{"formula": "glassy InGaZnO4", "case": "Zn atom (bonded to 4 O and 1 H; to 5 O without the defect; 1.80 Å from the defect) at an O vacancy holding two H (charge 0; as two H on metals; the missing O was bonded to 2 In, 1 Ga and 1 Zn; nearest metals Ga at 2.1 Å, In at 2.2 Å, Zn at 2.3 Å, In at 2.5 Å and Zn at 3.2 Å)", "xc": "r²SCAN", "remark": "such values missed their lab check; a learned potential made the glass; the sign means little, as η is near 1", "C_Q (e²qQ/h) of ⁶⁷Zn [MHz]": -19.2, "electric-field-gradient (EFG) asymmetry η": 0.96}